Simulation summary

Si-O scission by HF with H₃PO₄ (aqueous, SiO₂ modeled as the cluster Si(OH)F₂-OSiH₃), with 3 extra water molecules treated explicitly, 1 mol L⁻¹ preassembled etchant, via an associative pathway
functional: r2SCAN-D4/SMD//B3LYP-D4
remark: this method missed its lab check
relative Gibbs energy of TS2 (hydrogen transfer, 25 °C, separated reactants as zero): 29.5 kJ/mol
ΔG of the second intermediate vs. separated reactants (adduct, 25 °C): 31.5 kJ/mol

reaction of the HF₂⁻ anion with Si(OH)₂F–OSiH₃ (model compound for SiO₂) that cleaves the Si–O linkage in water, 4 additional explicit H₂O, etchant at 1 mol L⁻¹, associative reaction path
functional: ωB97M-V/SMD//B3LYP-D4
remark: this method missed its lab check; in ωB97M-V/SMD it lies below a neighboring minimum, so is no barrier from that side
relative Gibbs energy of TS2 (hydrogen transfer, 25 °C, separated reactants as zero): 26.9 kJ/mol

aqueous cleavage of the B-O bond of B(OH)F-OSi(OH)₃ (a cluster model of borosilicate glass) by two HF, with 3 extra water molecules treated explicitly, 1 mol L⁻¹ preassembled etchant, via an associative pathway
functional: r2SCAN-D4/SMD//B3LYP-D4
remark: this method missed its lab check; no saddle was found, so a constrained structure stands in for it
ΔG(separated reactants → TS2) for B–O bond cleavage with 3 transfers of H at 25 °C: 26.7 kJ/mol

aqueous HF/H₃PO₄ etching of the Si-O bond of Si(OH)₂F-OH, with 3 extra water molecules treated explicitly, 1 mol L⁻¹ preassembled etchant, via an associative pathway
functional: LC-ωPBE-D3(BJ)/SMD//B3LYP-D4
remark: this method missed its lab check; in ωB97M-V/SMD it lies below a neighboring minimum, so is no barrier from that side
relative Gibbs energy of TS2 (hydrogen transfer, 25 °C, separated reactants as zero): 23.4 kJ/mol

the aqueous cleavage of the Si-O bond of Si(OH)F2-OSiH3 (a cluster model of SiO2) by H3PO4, 2 further explicit waters, etchant at 1 mol/L, associative path
functional: LC-ωPBE-D3(BJ)/SMD//B3LYP-D4
remark: this method missed its lab check; in ωB97M-V/SMD it lies below a neighboring minimum, so is no barrier from that side
relative Gibbs energy of TS2 (hydrogen transfer, 25 °C, separated reactants as zero): 40.3 kJ/mol
Gibbs energy ΔG of the Si–O bond-breaking transition state TS3 at 25 °C referenced to infinitely separated reactants: 44.2 kJ/mol

the aqueous cleavage of the Si-Br bond of Si(SiH3)3-Br (a cluster model of silicon after a halogen's etch) by HF2⁻, 6 further explicit waters, etchant at 1 mol/L, associative path
functional: ωB97M-V/C-PCM//B3LYP-D4
remark: this method missed its lab check; no saddle was found, so a constrained structure stands in for it
G(TS2) − G(separated reactants) for the Si–Br bond-breaking step at 25 °C: -21.3 kJ/mol

the aqueous cleavage of the Si-Si bond of SiHF-Si on an edge of a ten-atom cage cut from silicon and capped with H, as on a (100) face (a cluster model of silicon) by F⁻ with NH4⁺, 3 further explicit waters, etchant at 1 mol/L, its parts already together, associative path
functional: LC-ωPBE-D3(BJ)/SMD//B3LYP-D4
remark: this method missed its lab check; no saddle was found, so a constrained structure stands in for it; in ωB97M-V/SMD it lies below a neighboring minimum, so is no barrier from that side
ΔG(TS2, Si–Si cleavage) vs. separated reactants at 25 °C: 71.0 kJ/mol